Simulation summary

[DFT (r2SCAN)] As_Si substitution at the CSL Σ5 (210)[001] symmetric tilt boundary in CaF2-structured NiSi2, one solute atom per 1.30 nm² (remark: not checked against measurements): minimum segregation energy over all sites, relative to a substitutional site in bulk NiSi2 (negative if bound) = -0.70 eV